Simulation summary

Q: What does r²SCAN give for orthorhombic LiBaB₃O₆ (C222₁)?
A: The magnetic moment is 0.00 μB per atom.

Q: What does r²SCAN give for monoclinic AgAl₆O₉ (P2/m)?
A: The magnetic moment is 0.00 μB per atom.

Task: estimate the r²SCAN+rVV10 result for rhombohedral Ba₉Sb₂Te₆ (R3̄).
Answer: magnetic moment 0.00 μB per atom

Task: estimate the r²SCAN result for monoclinic CaNiSi (P2₁/c).
Answer: magnetic moment 0.00 μB per atom

Task: estimate the r²SCAN+rVV10 result for tetragonal CsInBi (P4/nmm).
Answer: magnetic moment 0.00 μB per atom

Task: estimate the PBEsol result for cubic Ta₇Al (Im3̄m).
Answer: magnetic moment 0.00 μB per atom

Task: estimate the vdW-DF-cx result for tetragonal TaSiAs (P4/nmm).
Answer: magnetic moment 0.00 μB per atom

Task: estimate the r²SCAN+rVV10 result for orthorhombic K₃HI₂ (Pnma).
Answer: magnetic moment 0.00 μB per atom

Task: estimate the r²SCAN+U result for hexagonal KNi₂AlO₆ (P6₃/m).
Answer: magnetic moment 0.00 μB per atom

Q: What does r²SCAN give for orthorhombic TiTaB₂ (Amm2)?
A: The magnetic moment is 0.00 μB per atom.

Q: What does r²SCAN+rVV10 give for tetragonal La₃OsSbSiO₂Br (P4/nmm)?
A: The magnetic moment is 0.00 μB per atom.

Q: What does r²SCAN give for tetragonal Mg₂AlGe₂P₅ (I4̄)?
A: The magnetic moment is 0.00 μB per atom.

Task: estimate the r²SCAN result for tetragonal KIn(O₂)F₂ (P4₂/mmc).
Answer: magnetic moment 0.00 μB per atom

Task: estimate the r²SCAN result for Ga2SiO4F2 (Pnma).
Answer: magnetic moment 0.00 μB per atom

Q: What does r²SCAN give for InTaF6 (Ia-3)?
A: The magnetic moment is 0.00 μB per atom.

Q: What does r²SCAN give for wadeite-type Rb₂TiSi₃O₉?
A: The magnetic moment is 0.00 μB per atom.